Task: estimate the r2SCAN+SOC result for Ga3AlSb3As in Pm.
Answer: V/N 27.4 Å³ per atom

Q: What does PET-MAD-S 1.6 (machine-learned potential) give for KAgZrF6 in P312?
A: The V/N is 18.4 Å³ per atom.

Q: What does r2SCAN+rVV10 give for Zn2TiPbO6 in R3?
A: The V/N is 11.1 Å³ per atom.

Task: estimate the r2SCAN meta-GGA result for Na2LiInCl6 in R3.
Answer: V/N 25.2 Å³ per atom